Calculated properties

With r2SCAN+D3(BJ), we obtain for a freestanding sheet of monoclinic W2ReS3Se3 [Cm] (thickness 1 layer) a formation energy of -0.5 eV/atom.
Calculations on trigonal LaAgS2O8 [P-3m1] with r²SCAN yield a formation energy of -2.0 eV/atom.
Calculations on rhombohedral Hf2TiTe6 [R-3] with PET-OMAD-S (machine-learned potential) (remark: doubtful: it includes the strain energy of another functional's geometry) yield a formation energy of -0.8 eV/atom.
With WC, we obtain for orthorhombic SnPtS2Te2 [Imm2] (remark: doubtful: it includes the strain energy of another functional's geometry) a formation energy of -0.3 eV/atom.